Computed values

formula; space group; theory; remark; E_f [eV per atom]
Pb₂Hg₂Se₃Te; P3m1; WC; doubtful: it includes the strain energy of another functional's geometry; -0.37
Co₂MgSi; Fm-3m; PET-OMat-S (machine-learned potential); -; -0.31
Ga₄AlP₃Sb₂; Imm2; SG4; doubtful: it includes the strain energy of another functional's geometry; -0.20
ScAgHfSe4; Imma; HSE06 hybrid DFT; doubtful: it includes the strain energy of another functional's geometry; -1.42